DFT results

DFT-r2SCAN predicts that an In atom (bonded to 6 O; 2.54 Å from the defect) at interstitial H (charge -1; as a hydroxyl; nearest metals Zn at 2.5 Å, In at 2.5 Å, In at 2.7 Å, Zn at 2.7 Å and Zn at 2.8 Å) in amorphous InGaZnO$_{4}$ cooled from the melt at 270 K/ps (remark: such values missed their lab check, which had only other elements; a learned potential made the glass; the structure isn't a minimum in HSE06; it may ionize in a larger cell; metals trap two of the electrons, and in HSE06 such forms are almost never as stable as charge +1; includes a lasting rearrangement of the glass) has a ¹¹⁵In nuclear quadrupole coupling constant (C_Q) of -113 MHz and a η (EFG) of 0.47.